[HSE06] beta-gallium oxide, vacancy–vacancy defect pair (VO–VO), on the O site with 3 Ga neighbours at a mean 1.91 Å and the O site with 3 Ga neighbours at a mean 1.87 Å, net spin 0 μB at charge +2 and 1 μB at charge +1 (remark: one charge is never the lowest (negative U); the host also self-traps holes; such energies were too low in their lab check): vertical emission energy if radiative (hole capture at charge +1) = 2.16 eV
[r²SCAN + Kubo-Greenwood on PBEsol geometries] orthorhombic TiSi (titanium monosilicide) (space group Pnma), randomly distributed Si vacancies, 12.0 per 100 lattice sites, or 24% of the Si sites, atoms at rest, averaged over directions (remark: not checked against measurements; may be somewhat high, as the method gives the perfect crystal a resistivity too; the host has few or slow carriers, so it may be off severalfold; the lattice partly rebuilt itself on relaxing; a cell changed shape, which a film might not allow; not fully relaxed): residual resistivity = 187 μΩ cm, residual resistivity per defect concentration = 16 μΩ cm per % of sites